Formula  Space group  Method  Remark  Formation energy [eV/atom]
monoclinic Bi3SbTe6  Cm, #8  PBE+D3(BJ)  -  -0.20
Au3Cu2BiIn2Sn  P3m1  PBE  -  -0.05
rhombohedral Zn2STe  R3m, #160  PBEsol  -  -0.53
orthorhombic HfZr2N3  Immm, #71  r2SCAN  -  -2.00
rhombohedral Li4PCl  R-3m, #166  PBE  doubtful: it includes the strain energy of another functional's geometry  -0.98
rhombohedral MgAl3Si8  R-3m, #166  WC  -  0.15
tetragonal TiVO4  I-4m2, #119  PBE  -  -2.66
Ni3Ga4  C2/m  PET-OMat-S (machine-learned potential)  -  -0.27